Computed values

m-HfO2, F_O-F_i complex, S = 1/2 center of charge +1 and roughly C1 symmetry, on the O site coordinated by 3 Hf at 2.08 Å on average by DD-PBE0 on HSE06 geometries (remark: a lower, rearranged state exists) => net spin on all the F atoms 0.08 electrons, net spin on all the Hf atoms -0.02 electrons, net spin on all the O atoms 0.94 electrons
bixbyite In2O3 [Ia-3, No. 206], F_O-V_In complex, S = 1/2 center of charge -1 and roughly C1 symmetry, on the In site coordinated by 6 O at 2.19 Å on average by DD-PBE0 on HSE06 geometries (remark: this charge is never the stable one) => net spin on all the F atoms 0.00 electrons, net spin on all the In atoms -0.02 electrons, net spin on all the O atoms 1.02 electrons